Simulation summary

Formula & Symmetry & Functional & Result \\
\hline
MgNb2O6 & C2/m & DFT-r2SCAN & band gap pressure coefficient -1.1 meV/GPa; calculated volumetric deformation potential of the energy gap 0.13 eV; calculated change in the smallest direct energy gap per unit volumetric strain -0.14 eV; bulk modulus (K) 113 GPa \\
Mg$_4$Ag$_3$ & R$\bar{3}$ & DFT-r2SCAN & mean atoms-in-molecules (AIM) basin volume for Mg 7.0 Å3; mean atoms-in-molecules (AIM) basin volume for Ag 33.9 Å3 \\
VCr$_2$AlB$_4$ & Pmmm & DFT-r2SCAN & shear modulus G 201 GPa; Young's modulus 457 GPa; Poisson coefficient 0.13; ρ 5.29 g/cm3; bulk modulus (K) 206 GPa; universal anisotropy factor A$_U$ 0.09 \\
Cu$_2$CoTi$_3$(PO$_4$)$_6$ & P1 & r2SCAN+U & mean atoms-in-molecules (AIM) basin volume for Cu 10.6 Å3; mean atoms-in-molecules (AIM) basin volume for Co 8.8 Å3; mean atoms-in-molecules (AIM) basin volume for Ti 6.8 Å3; mean atoms-in-molecules (AIM) basin volume for P 2.8 Å3; mean atoms-in-molecules (AIM) basin volume for O 15.1 Å3 \\
SrCrNiP2 & I-4m2 & DFT-r2SCAN & magnetization 0.26 T; spin polarisation P(E$_F$) 92 % \\
BaZrGeO5 & C2/c & DFT-r2SCAN & energy above hull (E$_{hull}$) 13 meV atom⁻¹; E$_{coh}$ 6.18 eV atom⁻¹; ρ 5.26 g/cm3 \\
Ti6ON5 & C2/m & DFT-r2SCAN & worst-axis ρ$_{0λ}$ 12.8 ×10⁻¹⁶ Ω m² \\
Hf$_3$Mo$_3$AsP$_2$ & P$\bar{6}$2m & DFT-r2SCAN & mean atoms-in-molecules (AIM) basin volume for Hf 13.2 Å3; mean atoms-in-molecules (AIM) basin volume for Mo 17.1 Å3; mean atoms-in-molecules (AIM) basin volume for As 16.5 Å3; mean atoms-in-molecules (AIM) basin volume for P 18.7 Å3 \\
Ni$_2$Au$_8$Zn & C2/m & DFT-r2SCAN & mean Bader charge on nickel atoms 0.37 e; mean Bader charge on gold atoms -0.18 e; mean Bader charge on zinc atoms 0.73 e \\
Tm$_3$Rh$_4$Ge$_{13}$ & Pm$\bar{3}$n & DFT-r2SCAN & V$_{zz}$(Rh) 1.83 ×10²¹ V/m²; asymmetry parameter η of the Rh EFG tensor 0.00 \\
PdAlCrO$_6$ & P4$_2$nm & DFT-r2SCAN & V$_{zz}$(Al) -0.73 ×10²¹ V/m²; asymmetry parameter η of the Al EFG tensor 0.25; size of the Al NMR quadrupolar coupling C$_Q$ 2.57 MHz; highest Al NQR frequency 0.763 MHz; V$_{zz}$(Cr) 7.90 ×10²¹ V/m²; asymmetry parameter η of the Cr EFG tensor 0.47 \\
Sc$_2$Rh$_5$P$_2$ & P4/mmm & DFT-r2SCAN & NN Rh–P separation 2.26 Å; NN Sc–Rh separation 2.82 Å \\